First-principles data

- (2×2)-O/Ru(0001) with 1/4 ML of O at hcp sites, reaction Ru(dmbd)(CO)3 → C9H9O3Ru* + H* (dissociative adsorption; dmbd = 2,3-dimethylbutadiene), lateral cell area of 1.01 nm²: r2SCAN+rVV10 net Bader charge of the reacting Ru atom at the saddle point 0.09 e, net Bader charge of the reacting C atom at the saddle point -0.15 e, net Bader charge of the reacting H atom at the saddle point -0.06 e